Simulation summary

When the (100) surface of Sc3CAs (space group Cmcm) (7.1 Å film) is calculated with GGA-PBEsol, the surface energy is 1.8 J/m².

When the (110) surface of SrFe2ZrO6 (space group Pmn21) (8.8 Å film) is calculated with WC (remark: not the ground state; doubtful: it includes the strain energy of another functional's geometry), the surface energy is 1.6 J/m².

When the (111) face of Nb₂Ru₆B (space group Fm3̄m) (thickness t = 9.1 Å) is calculated with HSE (remark: doubtful: it includes the strain energy of another functional's geometry), the surface energy is 3.0 J/m².

When the (001) face of Ca₂LaSbO₆ (space group P2₁/c) (thickness t = 12.3 Å) is calculated with GGA-PBEsol (remark: doubtful: the cells may differ in a second way, such as a distortion that only some of them made, so their differences needn't come from the stated change), the surface energy is 1.3 J/m².